DFT results

[DFT (LDA)] anatase TiO₂ supercell of 8 formula units with 4 Al and 4 Ta substituting for Ti, lowest-energy configuration found, zero stress (remark: the same calculation in r2SCAN+rVV10 missed its lab check; these methods wrongly put other TiO2 phases below rutile): energy difference ΔE relative to the rutile structure = 36.5 meV per formula unit